{"formula": "MgGa3", "sg": "Pm-3m", "xc": "r2SCAN meta-GGA", "elastic constant C44 [GPa]": 13.79, "Poisson's ratio (Hill average)": 0.384, "longitudinal speed of sound in a polycrystal [km/s]": 3.700, "transverse speed of sound in a polycrystal [km/s]": 1.605, "elastic Debye temperature [K]": 206.7}
{"formula": "Li2As3", "sg": "C2/m", "xc": "rev-vdW-DF2", "remark": "doubtful", "mean electron effective mass [m_e]": 0.25}
{"formula": "monoclinic Sn2Si4C5Ge", "sg": "Cm, #8", "xc": "PET-OMAD-S (machine-learned potential)", "elastic Debye temperature [K]": 619.5}
{"formula": "spinel CdGa2O4", "case": "uniaxially strained by -2% along [110]", "xc": "GFN1-xTB (tight binding)", "energy relative to the unstrained cell [meV/atom]": 1.236, "uniaxial stress, positive in tension [GPa]": -1.639}
{"formula": "tetragonal GaNbO4", "sg": "I-4m2, #119", "xc": "MACE-MPA-0 (machine-learned potential)", "shear modulus (Hill average) [GPa]": 46.65, "Young's modulus (Hill average) [GPa]": 127.9, "elastic constant C11 [GPa]": 261.1, "elastic constant C12 [GPa]": 140.1, "elastic constant C13 [GPa]": 128.2, "elastic constant C33 [GPa]": 193.7}
{"formula": "KNaH2Te2", "sg": "Pm", "case": "+3.6% uniaxial strain along [010]", "xc": "PET-MAD-S 1.6 (machine-learned potential)", "energy relative to the unstrained cell [meV/atom]": 1.224, "uniaxial stress, positive in tension [GPa]": 0.394}
{"formula": "monoclinic InGaAs2", "sg": "Cm, #8", "case": "uniaxially strained by +1.6% along [010]", "observed": "unstrained Ga0.5In0.5As (alloy, F-43m): band gap 0.81 eV", "xc": "HSEsol", "computed band gap [eV]": 0.62}
{"formula": "orthorhombic InGaPSb", "sg": "Pmm2, #25", "case": "+2.4% biaxial (100) strain at constant perpendicular cell length", "xc": "SevenNet-l3i5+D3(BJ) (machine-learned potential)", "energy relative to the unstrained cell [meV/atom]": 11.30, "mean in-plane stress, positive in tension [GPa]": 2.637}
{"formula": "monoclinic Ta2Nb2VN5", "sg": "C2/m, #12", "xc": "DFT (PBEsol)", "formation energy [eV/atom]": -1.16}
{"formula": "cubic TiSiO4", "sg": "F-43m, #216", "xc": "AM05", "mean electron effective mass [m_e]": 3.57}
{"formula": "orthorhombic MnFe6Ga6", "sg": "Immm, #71", "xc": "DFT (PBE)", "net magnetic moment [μB/atom]": 1.16}
{"formula": "trigonal Zr2Pt3S2Se8", "sg": "P-3m1, #164", "case": "uniaxially strained by +1.2% along [11-20]", "xc": "PBE+D3(BJ)", "computed band gap [eV]": 0.00}